InGaZnO4 in the amorphous state, Ga atom (bonded to 5 O; 2.31 Å from the defect) at interstitial H (charge -1; as a hydroxyl; nearest metals Zn at 2.3 Å, Ga at 2.3 Å, Ga at 2.5 Å, Ga at 2.6 Å and Zn at 2.9 Å); r2SCAN meta-GGA (remark: such values missed their lab check; a learned potential made the glass; it may ionize in a larger cell; metals trap two of the electrons, and in HSE06 such forms are almost never as stable as charge +1); ⁷¹Ga NMR quadrupolar coupling parameter C_Q: -21.8 MHz; asymmetry parameter of the nuclear quadrupole interaction: 0.43